{"formula": "hafnon (HfO₄Si)", "case": "complex formed by a vacancy on the O sublattice and an Al substitutional on Si, in its lowest form at each charge", "xc": "DFT-HSE06", "remark": "the supercell may bias an open shell's anisotropy; not checked against measurements", "transition level above the valence band top at a hydrostatic volume change of -1.5% (+1/0) [eV]": 3.919, "transition level above the valence band top at a hydrostatic volume change of +1.5% (+1/0) [eV]": 3.996, "transition level above the valence band top at -2% biaxial strain in the (001) plane (+1/0) [eV]": 3.849, "transition level above the valence band top at +2% biaxial strain in the (001) plane (+1/0) [eV]": 4.050, "transition level above the valence band top at -1% strain under uniaxial stress along [100] in the most favourable orientation (+1/0) [eV]": 3.999, "transition level above the valence band top at +1% strain under uniaxial stress along [100] in the most favourable orientation (+1/0) [eV]": 4.050}
{"formula": "4H-SiC", "sg": "P63mc", "case": "Si on C's site next to interstitial N, in its lowest form at each charge", "xc": "DFT-HSE06", "remark": "the pair may not be bound; its two charges lie on unlike sites or axes; not checked against measurements", "transition level above the valence band top at a hydrostatic volume change of -1.5% (+1/-1) [eV]": 2.413, "transition level above the valence band top at a hydrostatic volume change of +1.5% (+1/-1) [eV]": 2.239, "transition level above the valence band top at -2% biaxial strain in the (001) plane (+1/-1) [eV]": 2.599, "transition level above the valence band top at +2% biaxial strain in the (001) plane (+1/-1) [eV]": 1.892, "transition level above the valence band top at -1% strain under uniaxial stress along [100] in the most favourable orientation (+1/-1) [eV]": 2.395, "transition level above the valence band top at +1% strain under uniaxial stress along [100] in the most favourable orientation (+1/-1) [eV]": 2.234}
{"formula": "sphalerite SeZn", "case": "complex formed by a vacancy on the Zn sublattice and an Al substitutional on Zn, in its lowest form at each charge", "xc": "DFT-HSE06", "remark": "not checked against measurements", "transition level above the valence band top at a hydrostatic volume change of -1.5% (0/-1) [eV]": 0.384, "transition level above the valence band top at a hydrostatic volume change of +1.5% (0/-1) [eV]": 0.433, "transition level above the valence band top at -2% biaxial strain in the (001) plane in the most favourable orientation (0/-1) [eV]": 0.364, "transition level above the valence band top at +2% biaxial strain in the (001) plane in the most favourable orientation (0/-1) [eV]": 0.364, "transition level above the valence band top at -1% strain under uniaxial stress along [110] in the most favourable orientation (0/-1) [eV]": 0.378, "transition level above the valence band top at +1% strain under uniaxial stress along [110] in the most favourable orientation (0/-1) [eV]": 0.394}
{"formula": "zinc-blende AsGa", "sg": "No. 216", "case": "complex formed by an interstitial H atom and a Te substitutional on As, in its lowest form at each charge", "xc": "DFT-HSE06", "remark": "the pair may not be bound", "transition level above the valence band top at a hydrostatic volume change of -1.5% (+2/0) [eV]": 0.301, "transition level above the valence band top at a hydrostatic volume change of +1.5% (+2/0) [eV]": 0.386, "transition level above the valence band top at -2% biaxial strain in the (001) plane in the most favourable orientation (+2/0) [eV]": 0.215, "transition level above the valence band top at +2% biaxial strain in the (001) plane in the most favourable orientation (+2/0) [eV]": 0.280, "transition level above the valence band top at -1% strain under uniaxial stress along [110] in the most favourable orientation (+2/0) [eV]": 0.274, "transition level above the valence band top at +1% strain under uniaxial stress along [110] in the most favourable orientation (+2/0) [eV]": 0.335}
{"formula": "HfO₄Zr", "sg": "No. 7", "case": "complex formed by a N substitutional on O and a La substitutional on Hf, an ordered alloy, in its lowest form at each charge", "xc": "DFT-HSE06", "remark": "the pair may not be bound; its two charges lie on unlike sites or axes; not checked against measurements", "transition level above the valence band top at a hydrostatic volume change of -1.5% (0/-2) [eV]": 2.374, "transition level above the valence band top at a hydrostatic volume change of +1.5% (0/-2) [eV]": 2.295, "transition level above the valence band top at -2% biaxial strain in the (001) plane (0/-2) [eV]": 2.469, "transition level above the valence band top at +2% biaxial strain in the (001) plane (0/-2) [eV]": 2.217, "transition level above the valence band top at -1% strain under uniaxial stress along [100] (0/-2) [eV]": 2.308, "transition level above the valence band top at +1% strain under uniaxial stress along [100] (0/-2) [eV]": 2.353}
{"formula": "C-type O₃Sc₂", "case": "complex formed by an interstitial H atom and a Zr substitutional on Sc, in its lowest form at each charge", "xc": "DFT-HSE06", "remark": "the pair may not be bound; not checked against measurements", "transition level above the valence band top at a hydrostatic volume change of -1.5% (+2/0) [eV]": 3.447, "transition level above the valence band top at a hydrostatic volume change of +1.5% (+2/0) [eV]": 3.465, "transition level above the valence band top at -2% biaxial strain in the (001) plane in the most favourable orientation (+2/0) [eV]": 3.425, "transition level above the valence band top at +2% biaxial strain in the (001) plane in the most favourable orientation (+2/0) [eV]": 3.404, "transition level above the valence band top at -1% strain under uniaxial stress along [110] in the most favourable orientation (+2/0) [eV]": 3.445, "transition level above the valence band top at +1% strain under uniaxial stress along [110] in the most favourable orientation (+2/0) [eV]": 3.441}
{"formula": "alpha-Al2O3", "sg": "R-3c", "case": "Hf on Al's site next to Y on Al's site, in its lowest form at each charge", "xc": "DFT-HSE06", "remark": "the supercell may bias an open shell's anisotropy; its two charges lie on unlike sites or axes; not checked against measurements", "transition level above the valence band top at a hydrostatic volume change of -1.5% (0/-1) [eV]": 7.514, "transition level above the valence band top at a hydrostatic volume change of +1.5% (0/-1) [eV]": 7.338, "transition level above the valence band top at -2% biaxial strain in the (001) plane (0/-1) [eV]": 7.226, "transition level above the valence band top at +2% biaxial strain in the (001) plane (0/-1) [eV]": 7.390, "transition level above the valence band top at -1% strain under uniaxial stress along [100] in the most favourable orientation (0/-1) [eV]": 7.352, "transition level above the valence band top at +1% strain under uniaxial stress along [100] in the most favourable orientation (0/-1) [eV]": 7.380}
{"formula": "beta-Ga₂O₃", "case": "complex formed by a Ge substitutional on Ga and a Ca substitutional on Ga, in its lowest form at each charge", "xc": "DFT-HSE06", "remark": "the supercell may bias an open shell's anisotropy; not checked against measurements", "transition level above the valence band top at a hydrostatic volume change of -1.5% (+1/0) [eV]": 0.495, "transition level above the valence band top at a hydrostatic volume change of +1.5% (+1/0) [eV]": 0.524, "transition level above the valence band top at -2% biaxial strain in the (001) plane (+1/0) [eV]": 0.508, "transition level above the valence band top at +2% biaxial strain in the (001) plane (+1/0) [eV]": 0.423, "transition level above the valence band top at -1% strain under uniaxial stress along [100] (+1/0) [eV]": 0.505, "transition level above the valence band top at +1% strain under uniaxial stress along [100] (+1/0) [eV]": 0.505}
{"formula": "zinc-blende GaSb", "sg": "F-43m", "case": "vacancy of Ga next to a vacancy of Sb, in its lowest form at each charge", "xc": "DFT-HSE06", "remark": "not checked against measurements", "transition level above the valence band top at a hydrostatic volume change of -1.5% (0/-2) [eV]": 0.354, "transition level above the valence band top at a hydrostatic volume change of +1.5% (0/-2) [eV]": 0.536, "transition level above the valence band top at -2% biaxial strain in the (001) plane in the most favourable orientation (0/-2) [eV]": 0.144, "transition level above the valence band top at -1% strain under uniaxial stress along [110] in the most favourable orientation (0/-2) [eV]": 0.312, "transition level above the valence band top at +1% strain under uniaxial stress along [110] in the most favourable orientation (0/-2) [eV]": 0.443}
{"formula": "diamond cubic Si", "sg": "No. 227", "case": "complex formed by a substitutional Pt dopant and a substitutional In dopant, in its lowest form at each charge", "xc": "DFT-HSE06", "remark": "the spin is unsure", "transition level above the valence band top at a hydrostatic volume change of -1.5% (0/-1) [eV]": 0.685, "transition level above the valence band top at a hydrostatic volume change of +1.5% (0/-1) [eV]": 0.706, "transition level above the valence band top at -2% biaxial strain in the (001) plane in the most favourable orientation (0/-1) [eV]": 0.497, "transition level above the valence band top at +2% biaxial strain in the (001) plane in the most favourable orientation (0/-1) [eV]": 0.479, "transition level above the valence band top at -1% strain under uniaxial stress along [110] in the most favourable orientation (0/-1) [eV]": 0.591, "transition level above the valence band top at +1% strain under uniaxial stress along [110] in the most favourable orientation (0/-1) [eV]": 0.603}
{"formula": "wurtzite AlN", "sg": "No. 186", "case": "complex formed by a Si substitutional on Al and a S substitutional on N, in its lowest form at each charge", "xc": "DFT-HSE06", "remark": "not checked against measurements", "transition level above the valence band top at a hydrostatic volume change of -1.5% (+1/0) [eV]": 4.336, "transition level above the valence band top at a hydrostatic volume change of +1.5% (+1/0) [eV]": 4.244, "transition level above the valence band top at -2% biaxial strain in the (001) plane (+1/0) [eV]": 4.515, "transition level above the valence band top at +2% biaxial strain in the (001) plane (+1/0) [eV]": 4.033, "transition level above the valence band top at -1% strain under uniaxial stress along [100] in the most favourable orientation (+1/0) [eV]": 4.312, "transition level above the valence band top at +1% strain under uniaxial stress along [100] in the most favourable orientation (+1/0) [eV]": 4.232}
{"formula": "wurtzite GaN", "case": "complex formed by an interstitial H atom and an In substitutional on Ga, in its lowest form at each charge", "xc": "DFT-HSE06", "remark": "not checked against measurements", "transition level above the valence band top at a hydrostatic volume change of -1.5% (+1/-1) [eV]": 2.840, "transition level above the valence band top at a hydrostatic volume change of +1.5% (+1/-1) [eV]": 2.826, "transition level above the valence band top at -2% biaxial strain in the (001) plane (+1/-1) [eV]": 2.768, "transition level above the valence band top at +2% biaxial strain in the (001) plane (+1/-1) [eV]": 2.752, "transition level above the valence band top at -1% strain under uniaxial stress along [100] in the most favourable orientation (+1/-1) [eV]": 2.791, "transition level above the valence band top at +1% strain under uniaxial stress along [100] in the most favourable orientation (+1/-1) [eV]": 2.821}
{"formula": "alpha-quartz O₂Si", "case": "silicon–oxygen divacancy, in its lowest form at each charge", "xc": "DFT-HSE06", "remark": "depends on the cell's size; the supercell may bias an open shell's anisotropy; not checked against measurements", "transition level above the valence band top at a hydrostatic volume change of -1.5% (-1/-2) [eV]": 4.198, "transition level above the valence band top at -1% strain under uniaxial stress along [100] in the most favourable orientation (-1/-2) [eV]": 4.076, "transition level above the valence band top at +1% strain under uniaxial stress along [100] in the most favourable orientation (-1/-2) [eV]": 4.492}
{"formula": "wurtzite OZn", "sg": "No. 186", "case": "Ir substitutional on Zn, in its lowest form at each charge", "xc": "DFT-HSE06", "remark": "not checked against measurements", "transition level above the valence band top at a hydrostatic volume change of -1.5% (+2/+1) [eV]": 1.473, "transition level above the valence band top at a hydrostatic volume change of +1.5% (+2/+1) [eV]": 1.531, "transition level above the valence band top at -2% biaxial strain in the (001) plane (+2/+1) [eV]": 1.485, "transition level above the valence band top at +2% biaxial strain in the (001) plane (+2/+1) [eV]": 1.546, "transition level above the valence band top at -1% strain under uniaxial stress along [100] in the most favourable orientation (+2/+1) [eV]": 1.508, "transition level above the valence band top at +1% strain under uniaxial stress along [100] in the most favourable orientation (+2/+1) [eV]": 1.489}